Simulation summary

- SrLa2In3 (P4/mmm): DFT (r2SCAN) elastic tensor component C11 53.9 GPa, elastic tensor component C12 37.2 GPa, elastic tensor component C13 35.3 GPa, elastic tensor component C33 57.3 GPa, elastic tensor component C44 31.5 GPa, elastic tensor component C66 38.4 GPa